With HSE06, we obtain for the (101) surface of Fe3Pt2Ni (P4/mmm) (10.3 Å film) (remark: doubtful: it includes the strain energy of another functional's geometry) a surface energy per unit area of 1.88 J/m2.
Calculations on a V_Ag (q = 0) center in tetragonal AgScTe2 (P-42_1m, #113) (32-atom cell) with PBEsol yield a calculated largest gap near EF of 0.460 eV and a calculated highest occupied to lowest unoccupied eigenvalue gap of 0.000 eV.
With HSE06, we obtain for orthorhombic Ru4Co2Ge2Si (Amm2, #38) (remark: doubtful: the cell isn't fully relaxed) a ΔHf of -0.33 eV/atom.
With HSE06, we obtain for a Hf_Ti center (6-fold site) in rhombohedral Ti2ScLiO6 (R3, #146) (1 in 8) a calculated largest gap near EF of 5.046 eV and a calculated highest occupied to lowest unoccupied eigenvalue gap of 5.046 eV.
Experiment gives InAs0.4Sb0.6 (alloy, F-43m) an optical gap of 0.1 eV (298 K, approximate composition of gap minimum; may be raised by Moss-Burstein shift, optical absorption). Calculations on In5As2Sb3 (Cm) with LDA yield a calculated bandgap of 0.00 eV.
Calculations on Cd substituting for In in InB3P2As2 (Amm2) (25% Cd) with PBEsol yield an electronic density of states near the Fermi level (within about 0.4 eV) of 0.095 states/eV per atom.
Calculations on orthorhombic Pt3Pd2Co4Fe (Pmm2, #25) with PBEsol yield a net magnetization of 1.20 μ_B/atom.
With optB88-vdW, we obtain for the (100) surface of monoclinic Nb3Hf2C2N3 (C2/m, #12) (9.2 Å film) a calculated bandgap of 0.00 eV.
Calculations on monoclinic ordered GaSb0.75As0.25 (Cm, #8) with rev-vdW-DF2 (remark: doubtful: it includes the strain energy of another functional's geometry) yield a mixing enthalpy with respect to P63mc GaAs and P63mc GaSb of 21.78 meV atom⁻¹.
Calculations on wolframite-type gallium tantalate with PBEsol (remark: without LO-TO splitting) yield a top zone-centre optical mode of 821 cm^-1.
With r2SCAN, we obtain for H substituting for O in Zn2SiO4 (I-42d) (1 in 16) a c-axis lattice parameter of 6.648 Å, a mean distance between the dopant and the closest atom of 1.511 Å and a per-atom volume change ΔV/V0 of 0.687 %.
With r2SCAN, we obtain for a Hf_Zr center (14-fold site) in orthorhombic AlZr3N (Cmcm, #63) (5.56% Hf) an electronic density of states near the Fermi level (within about 0.4 eV) of 0.542 states/eV per atom.